First-principles data

Crystal	Space group	Functional	Cell volume per atom [A^3/atom]
TaMo2O6	P42/mnm	r²SCAN	11.5
Er2MgS4	Fd-3m	r²SCAN+rVV10	23.8